Computed values

amorphous SiO₂ surface at a coverage of 4.1 OH per nm², adsorbed product of the step OH* + MeSO3H → O3SMe* + H2O, adsorbed at a surface density of 0.69 × 10¹⁴ per cm² by r2SCAN on r2SCAN+rVV10 geometries (remark: one small patch, and a learned potential made the glass; the surface is metastable, as it has a lower form; the product may have lower forms) -> change in vacuum level on adsorption (after minus before) -0.36 eV